1. amorphous SiO2 with 4.1 OH/nm², (1-ethyl-1,4-cyclohexadiene)(ethylbenzene)ruthenium adsorbed on a full inhibitor layer of butylphosphonic acid (bound by BuPO3H2 + OH* → PC4H10O3* + H2O; 3.4 per nm²), 1.45 nm² supercell: rev-vdW-DF2//r2SCAN+rVV10 (remark: not checked against measurements; one patch of a glass that a learned potential made; the slab has a lower form) molecular adsorption energy, E(surface + molecule) − E(surface) − E(molecule) -0.87 eV